[r2SCAN+rVV10//rev-vdW-DF2] Ir(CH2CHCH2)(CO) on Ir(211) (remark: the same calculation in rev-vdW-DF2 missed its lab check): formation energy relative to Ir(s), CH4(g), H2O(g) and H2(g) = 2.25 eV
[ωB97X-D3(BJ)] gaseous POCl3, name: phosphoryl chloride: P partial atomic charge (Hirshfeld) = 0.39 e, O partial atomic charge (Hirshfeld) = -0.36 e, Hirshfeld atomic charge of each Cl = -0.01 e
[ωB97M-V/SMD//B3LYP-D4] intermediate for Ge-Si bond breaking in wet etching of SiGe by aqueous HF2⁻ (cluster model Ge(SiH3)(OH)2-SiH3), 2 further explicit waters, etchant at 1 mol/L, associative path; at this point: adduct: Wiberg bond order (WBO) of the germanium–silicon bond to the leaving group = 0.94, net atomic charge of the germanium centre from intrinsic atomic orbitals = 0.89 e, IAO atomic charge on the departing Si atom = 0.40 e, WBI of the newly formed Ge–F bond = 0.35
[a collision-limit estimate on ωB97M-V//PBE0-D3(BJ)] gas-phase reaction Hf(MeCp)I3 → Hf(MeCp)I2 + I (remark: not checked against measurements): log10 k_∞ (s⁻¹), upper bound, 200 °C = -18.5, log10 k_∞ (s⁻¹), upper bound, 300 °C = -12.2, log10 k_∞ (s⁻¹), upper bound, 400 °C = -7.8
[r2SCAN+rVV10] polar orthorhombic (Pca21) ZrO2 with Sc on 6.25% of the cation sites and compensating vacancies on 1.56% of the O sites, epitaxially strained to the (111) plane of the polar phase at +2% biaxial strain, in its own lowest-energy orientation, single Zr30Sc2O63 SQS: ECN of Sc = 6.0, average length of bonds to Sc = 2.142 Å, ECN of Zr = 6.5, average length of bonds to Zr = 2.150 Å, ECN of O = 3.3, average length of bonds to O = 2.150 Å
[HSE06 on r2SCAN geometries] low-density non-crystalline InGaZnO4 (mass density 4.75 g/cm³), O atom (bonded to 2 Ga and 1 Zn; 3.58 Å from the defect) at an O vacancy holding two H (charge 0; as two H on metals; the missing O was bonded to 2 In, 1 Ga and 1 Zn; nearest metals In at 2.0 Å, Ga at 2.3 Å, In at 2.5 Å, Zn at 2.5 Å and Zn at 3.4 Å) (remark: such values missed their lab check; a learned potential made the glass): ¹⁷O QCC (C_Q) = 5.49 MHz
[RPBE//rev-vdW-DF2] N2(a) → 2 N(a) over W(110) (remark: not checked against measurements): ΔE_rxn (species adsorbed separately) = -2.15 eV
[r²SCAN] oxygen vacancy near the a-Al2O3/a-In3GaZn2O8 interface, 3.2 Å deep in the a-Al2O3 layer measured from interface 1, bonded to 3 Al (remark: one site in one model; one charge is only metastable; not converged with the cell's size; a lower structure may be missing; the same calculation in HSE06 missed its lab check): defect level (+2/+1) above E_V of a-In3GaZn2O8 = 3.50 eV, defect level (+2/0) above E_V of a-In3GaZn2O8 = 2.70 eV
[r2SCAN with semicore states] amorphous In-Zn-O with In:Zn = 1:3, In atom (bonded to 5 O at 2.07 to 2.16 Å), defect-free, melt-quenched sample 2 (remark: such values missed their lab check, which had only other elements; a learned potential made the glass): C_Q(¹¹⁵In) = 112 MHz
[RPBE on r2SCAN geometries] nickel monoaluminide (NiAl) in Pm-3m, gold atom occupying a nickel lattice site (AuNi) (remark: not checked against measurements): solution energy of Au relative to bulk Au and bulk Ni = 1.04 eV
[r2SCAN+rVV10//rev-vdW-DF2] CH3N(CH3)CH2CHN(CH3)CH3* → CH3N(CH3)CHCHN(CH3)CH3* + H* on Co(0001) (remark: not checked against measurements): ΔE_rxn (species adsorbed separately) = -0.23 eV
[rev-vdW-DF2] reaction CH3NH2* → CH3NH* + H* on Si-terminated ZrSi2(021) (axes c < a < b) (remark: this method missed its lab check): barrier height from the adsorbed reactant to the transition state = 0.69 eV, saddle-point energy with respect to the gaseous reactant = -0.38 eV
[DD-PBE0 on r2SCAN geometries] amorphous La2O3 with one added Mo atom, defect charge +6, E_F at mid-gap, mean over cells (lowest-energy site in each) (remark: not checked against measurements; a learned potential made the glass; the glass settled further in some cells; this method may prefer other sites): formation energy with μ_Mo set to the energy of an isolated Mo atom = -5.75 eV
[r2SCAN+rVV10] polar o-phase (Pca21) ZrO2 (100) film with 6 layers of metal ions and vacuum on both sides, polar c axis, coverage of 2 HF per 26 Å² on each face (remark: not checked against measurements): fraction of the bulk polar displacement present at the slab centre, along the bulk polar direction = 100 %, in-plane cation–anion polar displacement magnitude δ_∥ at the film center = 0.289 Å, magnitude of the out-of-plane cation–anion polar displacement at the film center = 0.000 Å
[r2SCAN with semicore states] amorphous phase of In-Ga-Zn-O with 1:1:4 cation stoichiometry, O atom (bonded to 1 In, 1 Ga and 2 Zn at 1.84 to 2.38 Å) (the lower in coupling of 2 such), defect-free, melt-quenched sample 2 (remark: such values missed their lab check; a learned potential made the glass): ¹⁷O QCC (C_Q) = 1.67 MHz
[r2SCAN+rVV10 + harmonic transition-state theory on rescaled rev-vdW-DF2 geometries and vibrations] outward migration of C at the Si-terminated (111) face of C54-phase TiSi2, axes a < b < c, 1.5 C atoms/nm², from its most stable site up to 2.15 Å deep to that on the surface (remark: not checked against measurements; the clean surface is partly reconstructed; a host atom moved far off its site): rate constant at 200 °C expressed as log₁₀(k/s⁻¹) = 6.0, rate constant at 300 °C expressed as log₁₀(k/s⁻¹) = 7.2, rate constant at 400 °C expressed as log₁₀(k/s⁻¹) = 8.1
[r2SCAN+rVV10] bare wurtzite ZnO(10-10), ligand transfer O* + CCl4 → O-CCl3* + Cl*, which hands Cl to a top Zn atom (originally bonded to 3 O), 1.34 nm² cell (remark: not checked against measurements; other bonds change too): product energy with respect to the separated reactants = -3.44 eV
[HSE] Cl adatom on free-standing monolayer 2H-MoTe2 (remark: such sites, shapes and spins missed their lab check): out-of-plane height of Cl above the monolayer's outer atomic plane in the 0 charge state = 2.40 Å, atomic charge of Cl by Bader partitioning, total charge 0 = -0.52 e, μ_spin, net, at charge -1 = 0.0 μ_B, shortest Cl–Te interatomic distance at charge -1 = 3.18 Å, out-of-plane height of Cl above the monolayer's outer atomic plane in the -1 charge state = 2.45 Å, atomic charge of Cl by Bader partitioning, total charge -1 = -0.75 e
[HSE] 2H-aluminum nitride, arsenic atom occupying an aluminum lattice site (AsAl), charge +1, spin 1/2, about Cs symmetry, nucleus: N with 3 Al at 1.88 to 1.91 Å and 1 As at 2.04 Å, with the most spin (remark: this charge is never the stable one): ¹⁴N principal hyperfine coupling constant (smallest in magnitude) = 64.9 MHz, ¹⁴N principal hyperfine coupling constant (middle by magnitude) = 65.1 MHz, largest-magnitude principal value of the ¹⁴N hyperfine tensor = 104 MHz, core spin-polarisation contribution to the ¹⁴N Fermi contact term = -12.0 MHz
[LC-ωPBE-D3(BJ)/SMD//B3LYP-D4] the aqueous oxidation of the Si-H bond of SiH2F-H by H2O2, 3 further explicit waters, etchant at 1 mol/L, multistep oxidation (remark: this method missed its lab check; no saddle was found, so a constrained structure stands in for it; in ωB97M-V/SMD it lies below a neighboring minimum, so is no barrier from that side): ΔG_TS1 relative to the sum of the isolated reactants (Si–O bond making, T = 25 °C) = 24.6 kJ mol⁻¹
[ωB97M-V//ωB97X-D3(BJ)] gas-phase dissociative electron attachment e⁻ + CrMe2 → CrMe + CH3⁻ (remark: not checked against measurements): thermochemical onset at 0 K = 2.01 eV
[LAK + Boltzmann transport with a constant relaxation time] Ir2P in Fm-3m, r2SCAN structure (remark: the same calculation in r2SCAN missed its lab check on Hall coefficients for a constant mean free path; the lattice has imaginary phonons at 295 K in one or more functionals): 295 K ordinary Hall coeff. (low field, − for electrons, + for holes) = 1.52 ×10⁻¹⁰ m³/C
[binary-encounter-Bethe (BEB) theory on Hartree-Fock orbitals with an ωB97M-V threshold] gaseous HfH(iPr)3, name: hydridotriisopropylhafnium (remark: not checked against measurements; Hartree-Fock's electronic state may differ from DFT's): total electron-impact ionization cross section at 70 eV = 30.0 Å², total electron-impact ionization cross section at 100 eV = 29.0 Å², total electron-impact ionization cross section at 200 eV = 22.7 Å², total electron-impact ionization cross section at 500 eV = 13.2 Å², total electron-impact ionization cross section at 1000 eV = 7.97 Å²
[B3LYP-D4/C-PCM] aqueous Si–N bond cleavage in Si(OH)3-N(SiH3)2 (Si3N4 cluster model) by H2O with the assistance of H3PO4, 3 additional explicit H₂O, etchant at 1 mol L⁻¹, associative reaction path (remark: this method missed its lab check; ωB97M-V's Si-N barriers are far below those from measured etch rates): free energy rise between the two structures that determine the ωB97M-V barrier (25 °C) = 66.4 kJ mol⁻¹